Crystal	Space group	Case	Functional	Remark	Result
monoclinic YWN3	P2_1/m, #11	tungsten vacancy (V(W))	r²SCAN with HSE06 band edges	-	transition level above valence band (+4/+2) 0.19 eV; transition level below conduction band (+4/+2) 2.20 eV; transition level above valence band (+2/+1) 1.65 eV; transition level below conduction band (+2/+1) 0.73 eV; transition level above valence band (+1/0) 1.73 eV; transition level below conduction band (+1/0) 0.66 eV
orthorhombic ordered In0.5Ga0.5N	Pmc2_1, #26	interstitial nitrogen (N(i))	r²SCAN with HSE06 band edges	-	transition level above valence band (+2/+1) 0.50 eV; transition level below conduction band (+2/+1) 1.09 eV; transition level above valence band (+1/0) 1.44 eV; transition level below conduction band (+1/0) 0.15 eV
monoclinic CaTiSiO5	C2/c, #15	calcium vacancy (V(Ca))	DFT-HSE06	-	transition level above valence band (+1/-2) 1.35 eV; transition level below conduction band (+1/-2) 3.34 eV
diamond cubic Si	-	substitutional gold impurity (Au(Si))	DFT-HSE06	at or just beyond a band edge in HSE06	transition level above valence band (+2/+1) -0.08 eV; transition level below conduction band (+2/+1) 1.23 eV; transition level above valence band (-1/-2) 1.18 eV; transition level below conduction band (-1/-2) -0.04 eV
monoclinic ZrO2	P2_1/c, #14	calcium–titanium complex (Ca(Zr)–Ti(Zr))	PBE0	the host may rearrange around Ca_Zr–Ti_Zr(0)	transition level above valence band (0/-2) 1.72 eV
LiNbO3-type MgTiO3	R3c	interstitial Mg	r²SCAN with HSE06 band edges	further charges may be stable	transition level above valence band (+2/+1) 4.02 eV; transition level below conduction band (+2/+1) 1.09 eV
orthorhombic PbIBr	Pnma, #62	selenium replacing bromine (Se(Br))	DD-RSH-CAM	-	transition level above valence band (+3/+1) 0.87 eV; transition level below conduction band (+3/+1) 2.75 eV; transition level above valence band (+1/-1) 1.20 eV; transition level below conduction band (+1/-1) 2.42 eV
orthorhombic Li2Mg2(SO4)3	Pbcn, #60	antisite lithium on the magnesium sublattice (Li(Mg))	DD-RSH-CAM	further charges may be stable	transition level above valence band (0/-1) 3.06 eV; transition level below conduction band (0/-1) 7.98 eV
diamond (C)	-	oxygen–sulfur complex (O(C)–S(C))	DFT-r2SCAN	O_C–S_C(-1) has rearranged away from the named sites; O_C–S_C(-2) has rearranged away from the named sites	transition level above valence band (-1/-2) 4.54 eV
monoclinic Zn3Mo2O9	P2_1/m, #11	oxygen vacancy (V(O)), 2e site (0.34, 0.25, 0.74)	DD-RSH-CAM	further charges may be stable	transition level above valence band (+2/0) 3.96 eV; transition level below conduction band (+2/0) 2.57 eV; transition level above valence band (0/-1) 5.13 eV; transition level below conduction band (0/-1) 1.40 eV
Hf3O3N2	Cmcm	C on O's site, site 4c at 0 0.75 0.25	r²SCAN with HSE06 band edges	further charges may be stable	transition level above valence band (+4/+2) 1.55 eV; transition level below conduction band (+4/+2) 3.03 eV; transition level above valence band (+2/-2) 1.76 eV; transition level below conduction band (+2/-2) 2.82 eV
Cu2MgSnS4	I-42m	V on Sn's site	DFT-HSE06	-	transition level above valence band (0/-1) 0.57 eV; transition level below conduction band (0/-1) 0.91 eV
orthorhombic La3AlO6	Cmc2_1, #36	chlorine replacing oxygen (Cl(O)), at (0, 0.45, 0.69), Wyckoff 4a	r²SCAN with HSE06 band edges	further charges may be stable	transition level above valence band (+1/-1) 4.91 eV; transition level below conduction band (+1/-1) 0.89 eV
stannite Cu2ZnGeSe4	I-42m, #121	fluorine replacing selenium (F(Se))	r²SCAN with HSE06 band edges	-	transition level above valence band (+1/-1) 0.47 eV; transition level below conduction band (+1/-1) 0.33 eV
langasite-type La3Ga5SnO14	-	nitrogen replacing oxygen (N(O)), 6g (0.08, 0.23, 0.76)	DD-RSH-CAM	By its imaginary polar vibration the perfect crystal would distort at 0 K, and these numbers are for the undistorted form	transition level above valence band (+3/+2) 2.20 eV; transition level below conduction band (+3/+2) 4.43 eV; transition level above valence band (0/-1) 3.68 eV; transition level below conduction band (0/-1) 2.95 eV
trigonal AlSnSbO6	P-31c, #163	aluminum vacancy (V(Al))	DFT-HSE06	further charges may be stable	transition level above valence band (-2/-3) 2.21 eV; transition level below conduction band (-2/-3) 1.35 eV
Hg3CdS4	Pmn21	S on Cd's site	DD-RSH-CAM	further charges may be stable	transition level above valence band (+1/0) 0.75 eV; transition level below conduction band (+1/0) 0.37 eV
monoclinic CaTe2O5	P2_1/c, #14	tellurium vacancy (V(Te)), 4e site (0.26, 0.68, 0.22)	r²SCAN with HSE06 band edges	-	transition level above valence band (+1/0) 1.13 eV; transition level below conduction band (+1/0) 3.58 eV; transition level above valence band (0/-1) 2.20 eV; transition level below conduction band (0/-1) 2.52 eV; transition level above valence band (-3/-4) 2.60 eV; transition level below conduction band (-3/-4) 2.12 eV
cassiterite (SnO2)	-	zinc–hydrogen complex (Zn(Sn)–H(i))	DFT-r2SCAN	-	transition level above valence band (0/-1) 0.30 eV
h-BN	-	carbon–magnesium complex (C(B)–Mg(B))	DFT-r2SCAN	-	transition level above valence band (+1/0) 0.74 eV
Zn4TeSe3	P-43m	Te on Zn's site	r²SCAN+rVV10 with HSE06 band edges	-	transition level above valence band (+2/+1) 0.39 eV; transition level below conduction band (+2/+1) 1.74 eV; transition level above valence band (+1/0) 0.73 eV; transition level below conduction band (+1/0) 1.39 eV; transition level above valence band (0/-1) 1.61 eV; transition level below conduction band (0/-1) 0.51 eV
BaZnPF	P4/nmm	O on P's site	DFT-HSE06	-	transition level above valence band (+1/0) 1.21 eV; transition level below conduction band (+1/0) 0.01 eV
orthorhombic Cs5Nb2S4Cl9	Immm, #71	sulfur vacancy (V(S))	DD-RSH-CAM	-	transition level above valence band (0/-1) 2.94 eV; transition level below conduction band (0/-1) 1.21 eV
wurtzite-stannite Cu2HgSiSe4	-	lanthanum replacing mercury (La(Hg))	r²SCAN with HSE06 band edges	-	transition level above valence band (+1/0) 1.04 eV; transition level below conduction band (+1/0) 0.01 eV
orthorhombic CuScSb2S5	Cmc2_1, #36	antisite antimony on the scandium sublattice (Sb(Sc))	DFT-HSE06	further charges may be stable	transition level above valence band (+2/0) 0.25 eV; transition level below conduction band (+2/0) 1.32 eV
Sr2CaWO6	I4/m	Nb on W's site	DFT-HSE06	further charges may be stable; The perfect crystal gains by a distortion that a defect or a carrier set off in another calculation, so it is probably unstable at 0 K, and these numbers are for the undistorted form	transition level above valence band (+1/-1) 1.46 eV; transition level below conduction band (+1/-1) 3.07 eV
monoclinic ordered CuGaSe0.5S1.5	C2, #5	copper vacancy (V(Cu))	DFT-HSE06	-	transition level above valence band (0/-1) 0.07 eV; transition level below conduction band (0/-1) 1.86 eV
orthorhombic BaAl4O7	Pnma, #62	potassium replacing barium (K(Ba))	DFT-HSE06	further charges may be stable	transition level above valence band (0/-1) 0.62 eV; transition level below conduction band (0/-1) 5.41 eV
tetragonal Sr3O(CO4)	I4/mcm, #140	lithium replacing strontium (Li(Sr)), Wyckoff site 8h, x = 0.18, y = 0.68, z = 0	r²SCAN with HSE06 band edges	-	transition level above valence band (+1/-1) 1.13 eV; transition level below conduction band (+1/-1) 5.45 eV
chalcopyrite LiAlTe2	-	tellurium vacancy (V(Te))	r²SCAN+rVV10 with HSE06 band edges	-	transition level above valence band (+2/0) 0.84 eV; transition level below conduction band (+2/0) 2.25 eV; transition level above valence band (0/-1) 2.58 eV; transition level below conduction band (0/-1) 0.50 eV; transition level above valence band (-1/-2) 2.65 eV; transition level below conduction band (-1/-2) 0.43 eV
Ruddlesden-Popper Ba2ZrO4	-	oxygen vacancy (V(O)), 4e site (0, 0, 0.16)	DFT-HSE06	further charges may be stable	transition level above valence band (+2/+1) 2.97 eV; transition level below conduction band (+2/+1) 1.63 eV; transition level above valence band (+1/0) 4.10 eV; transition level below conduction band (+1/0) 0.50 eV
LaNb7O12	P21/c	interstitial H	DFT-HSE06	-	transition level above valence band (+1/0) 1.16 eV; transition level below conduction band (+1/0) 0.04 eV